DFT results

| formula | case | functional | remark | log10 of the surface reaction rate constant relative to the adsorbed state, k in s⁻¹, T = 400 °C |
|---|---|---|---|---|
| amorphous SiO2 with 4.1 OH per nm² | reaction [C6H4N3]* + MoCl5 → Cl* + [C6H4N3]MoCl4 at a full inhibitor layer of benzotriazole (bound by benzotriazole + OH* → C6H4N3* + H2O; 2.1 per nm²), 1.45 nm² cell, gas at 10 Pa | transition-state theory on HSE06-D3(BJ)//r²SCAN+rVV10 | not checked against measurements; from a constrained structure, not a true saddle; one patch of a glass that a learned potential made; the slab has a lower form; with estimated vibrations | -3.3 |